Computed values

La replacing Si in Si$_2$CN$_4$ (No. 41) was studied in r²SCAN with HSE06 band edges + a polaron self-interaction correction (remark: the carriers may be the host's own; this method missed its lab check on levels), where its ZPL position for electron capture by a center of charge 0 equals 4.12 eV, its relaxation energy E$_{rel}$ (electron capture, initial charge 0) equals 1.04 eV, its average vibrational quantum for electron capture by a centre of charge 0 equals 84 meV, its classical energy barrier to non-radiative electron capture by the defect in charge state 0 equals 2.30 eV and its PL band width W(300 K) for electron capture by the 0 state equals 0.72 eV.
Mg-doped polar orthorhombic Hf$_{0.5}$Zr$_{0.5}$O$_2$ (Pca2₁) with Mg on 6.25% of cation sites and charge-compensating vacancies on 3.12% of O sites ((111) film, biaxial strain ε = 0%, one Hf$_{15}$Zr$_{15}$Mg$_2$O$_{62}$ quasirandom cell, lowest-lying unconstrained +P to −P path found, 32 f.u.) was studied in DFT (PBEsol) (remark: not checked against measurements), where its polarization switching barrier equals 24.3 meV per formula unit.
an antiparallel, AbC CbA-stacked bilayer with CdCl$_2$ over HfSe$_2$ (stacking sequence read from the bottom up, capital letters denote anions, lattice-matched by strain) was studied in DFT (LDA) (remark: not checked against measurements), where its ΔE vs. AbC AcB stacking equals 53.71 meV per unit cell, its van der Waals gap (distance between facing atomic planes) equals 3.560 Å and its potential step (top vacuum minus bottom vacuum) equals 88.5 mV.
A Si atom (bonded to 1 O at 1.68 Å and 3 Si at 2.32 to 2.36 Å; bonded to the added O; 1.0 Å into the Si from the interface) at a Si dangling bond (backed by three Si, a centre of the Pb family) with added OH (charge 0; 0.7 Å into the Si from the interface) in a stack of Si$_4$O$_5$N$_2$ film on the Si(001) substrate was studied in PBEsol ΔSCF on HSE06 geometries (remark: atoms' shifts narrowly missed their lab check; one small model of the interface; the frozen core made Si's shifts 12% too large in test molecules), where its Si 2p BE shift (zero at the mean line inside defect-free Si) equals 0.52 eV, its initial-state part of ΔE$_B$(Si 2p) w.r.t. the mean E$_B$ of interior sites in the Si with the defect absent equals 0.13 eV and its final-state contribution to the Si 2p core-level shift relative to the mean line inside defect-free Si equals 0.39 eV.
A C atom (bonded to 2 H, N and C; one of 3 alike) of intact adsorbed Hf(NEtMe)4 on adsorbate-free W(110) (coverage 0.67 × 10¹⁴ cm⁻²) was studied in RPBE ΔSCF on r²SCAN+rVV10 geometries (remark: its lab check passed, but had no case like this), where its C 1s BE (vs. E$_F$, one-point calibration to experiment) equals 285.58 eV.
Within r²SCAN ΔSCF, an O atom (neighbours Ga at 1.89 Å (which has 4 O), Ga at 1.90 Å (3 O), In at 2.14 Å (5 O), In at 2.45 Å (6 O); 2.51 Å from the defect) at an O vacancy holding one H (charge +1; as H on metal; the missing O was bonded to 2 In and 2 Ga; nearest metals Ga at 1.8 Å, Ga at 2.1 Å, In at 2.5 Å, In at 2.6 Å and In at 3.6 Å) in amorphous phase of In-Ga-Zn-O with 3:2:1 cation stoichiometry (remark: not checked against measurements; a learned potential made the glass; without the cell's charged background, about 0.2 eV higher per unit of positive charge) is found to have a ΔBE(O 1s) relative to the O mean in the defect-free film of 0.87 eV.
A C atom (bonded to 2 H and 2 C; 2.7 Å above the adsorbate-free surface's top heavy atom) of intact adsorbed Ru(EtCp)2 on uncovered, distorted (100) face of TaN in its cubic phase (coverage 0.65 × 10¹⁴ cm⁻²) was studied in r²SCAN ΔSCF on r²SCAN+rVV10 geometries (remark: not checked against measurements; the thin slab distorts; the surface is metastable, as it has a lower form; a lower magnetic state wasn't used; partly dissociated, with a bond stretched by over 18%; the slab is probably too thin, so it may be 0.4 eV off; a bond of the surface opens), where its core-level C 1s binding-energy shift (relative to C bonded to 2 H and 2 C in gaseous Ru(EtCp)2, after adding the adsorbate-free surface's work function) equals -1.50 eV, its initial-state part of the C 1s shift (relative to C bonded to 2 H and 2 C in gaseous Ru(EtCp)2, after adding the adsorbate-free surface's work function) equals 0.63 eV and its final-state (screening) part of the C 1s shift (relative to C bonded to 2 H and 2 C in gaseous Ru(EtCp)2, after adding the adsorbate-free surface's work function) equals -2.13 eV.
TiAl (P4/mmm) (L10 structure, in tension along [101], other stresses relaxed) was studied in DFT (PBEsol) (remark: the same calculation in r2SCAN missed its lab check), where its ideal tensile strength σ$_{ideal}$ at the first Cauchy stress maximum equals 13.0 GPa.
Within DFT (LDA), anatase TiO$_2$:In,W (2 In and 1 W at Ti sites, 16-formula-unit cell) (most stable of the configurations tested, unstressed, C2 space group, axes in the ideal anatase setting with a ≤ b) (remark: the same calculation in PBEsol on the r2SCAN+rVV10 structure missed its lab check) is found to have a clamped-ion permittivity ε$_∞$,a of 6.40, a high-frequency dielectric constant along b of 6.40 and an ε^∞_cc of 5.83.
Within rev-vdW-DF2, Co(CH$_2$CHCH$_2$)(CO)$_3$ adsorbed on the Si-terminated CoSi$_2$(111) surface pre-covered by 8.1 Cl nm⁻² (in-plane cell area 1.49 nm²) (remark: the surface itself rearranges) is found to have a longest Co–C bond in the adsorbed species of 2.11 Å, an intra-adsorbate C–C bond length of 1.41 Å and a r(C–O) within the adsorbate of 1.15 Å.
Within RPBE//rev-vdW-DF2, the reaction Hf(N(CH3)2)Cp(NH)* → Hf(HN(CH3)2)CpN* on Hf/N-terminated HfN(100) is found to have an activation energy from the adsorbed reactant of 2.46 eV.
Within DD-RSH-CAM, Co on La's site in hexagonal La2O3 (P-3m1) is found to have a distance between Co and its nearest neighbor O in the +3 charge state of 1.81 Å, an off-center displacement of Co (charge state +3) of 0.55 Å, a distance between Co and its nearest neighbor O in the 0 charge state of 1.80 Å, an off-center displacement of Co (charge state 0) of 0.75 Å, a distance between Co and its nearest neighbor O in the -1 charge state of 2.02 Å and an off-center displacement of Co (charge state -1) of 0.77 Å.
Within rev-vdW-DF2 with spin-orbit coupling, a bilayer of GaSe-type GaInS2 (S-Ga-In-S from the bottom) on SnSe2 in AbC AccA stacking (stacking sequence read from the bottom up, capital letters denote anions, lattice-matched by strain) (remark: not checked against measurements) is found to have a VB edge position at Γ relative to E$_{vac}$ on the upper side of -6.188 eV, a VBM weight on layer 1 from the bottom of 100 %, a VBM weight on layer 2 from the bottom of 0.00 %, an E$_{CBM}$ at M w.r.t. the vacuum above the top surface of -5.617 eV, a CBM weight on layer 1 from the bottom of 96 % and a CBM weight on layer 2 from the bottom of 4 %.
gaseous WHF4 (name: tetrafluorohydridotungsten) was studied in binary-encounter-Bethe (BEB) theory on G0W0 levels//ωB97X-D3(BJ) (remark: not checked against measurements), where its electron-impact TICS at 10 eV equals 0.0271 Å², its electron-impact TICS at 12 eV equals 0.120 Å², its electron-impact TICS at 15 eV equals 0.303 Å², its electron-impact TICS at 20 eV equals 1.74 Å², its electron-impact TICS at 30 eV equals 4.64 Å² and its electron-impact TICS at 50 eV equals 7.59 Å².
The reaction Cu(PMe3)2* + Br* → Cu vacancy + CuBr(PMe3)2(g) at a top Cu atom (originally bonded to 3 Br) on (110) surface of CuBr (surface area of 1.78 nm² per cell) was studied in ωB97M-V//r²SCAN+rVV10 (remark: not checked against measurements; a state may be metastable; the whole slab distorted, so it may not be the real surface), where its desorption energy (E$_{des}$) of the etch product equals 2.29 eV.
a free-standing (101) slab of polar orthorhombic (Pca21) ZrO$_2$ with 6 cation layers (P ∥ c, 3 H$_2$O(ads) per face and 1 H⁺ transferred (+ face → − face) per 37 Å² cell) was studied in r²SCAN+rVV10 (remark: not checked against measurements; sensitive to the arrangement of H; the k-mesh can miss a band edge), where its ionisation energy of the positively polarised face equals 5.55 eV, its EA of the positively polarized surface equals 1.07 eV and its E$_{vac}$ − E$_{CBM}$ at the negative polar face equals 1.40 eV.